Calculated properties

Within HSE06 hybrid DFT, a neutral lanthanum-site vacancy (V_La) in LiLa2CuO2S2 [No. 115] (32-atom cell) is found to have a calculated widest DOS gap near the Fermi level EF of 2.887 eV, a calculated electronic gap between occupied and empty levels of 0.000 eV, a M_tot per cell of 3 μ_B and a largest atomic spin magnetic moment of 0.271 μ_B.
Within HSE06 hybrid DFT, arsenic-site tin (Sn_As) (site 1 of 5) in Ga3Al2As5 [No. 8] (1 in 15) is found to have a calculated widest DOS gap near the Fermi level EF of 0.946 eV and a calculated electronic gap between occupied and empty levels of 0.000 eV. Experimentally, Al0.40Ga0.60As (alloy, F-43m) has a band gap of 1.92 eV (film, 296 K, band-edge photoluminescence peak energy, composition by AES).